DFT results

crystal; space group; case; functional; remark; result
MgCrF6; R-3; (01-12) face, top layer F, then 2 F; r2SCAN+U; -; surface energy 0.4 J/m2
VxTi1−xO2 (x = 0.75); Pnma; randomly mixed alloy; r2SCAN+U; -; volume 11 Å³/atom
FeCr2Te4; C2/m; -; r²SCAN; -; formation energy -0.3 eV/atom
CuAu-I ordered InGaAs2; P-4m2; Be on Ga's site next to a vacancy of In, an ordered alloy; r²SCAN; Be_Ga–v_In can rearrange into a lower defect; metastable transition level above valence band (-1/-2) 0.20 eV
zircon-type ZrSiO4; -; P_{Si}–Al_{Si}; HSE06; -; "binding energy (positive if they attract) (Fermi level at the valence band's top) -0.15 eV; binding energy (positive if they attract) (Fermi level at mid-gap) 0.26 eV; binding energy (positive if they attract) (between neutral defects) 5.62 eV"
bixbyite Y2O3; Ia-3; As_{i} migration, 1- charge state; HSE06; -; migration barrier (in all three dimensions) 1.21 eV
α-Si3N4; P31c; silicon-site vanadium, crystallographic site 6c, frac. coords. [0.08, 0.51, 0]; r2SCAN with HSE06 band edges; -; "unpaired electrons (charge +1) 0.00; unpaired electrons (charge 0) 1; unpaired electrons (charge -1) 2; unpaired electrons (charge -2) 3"
half-Heusler ScPtSb; -; point defect Vac_{Sb}; r2SCAN with HSE06 band edges; further charges may be stable; "unpaired electrons (charge 0) 1; unpaired electrons (charge -1) 0.00; unpaired electrons (charge -2) 1"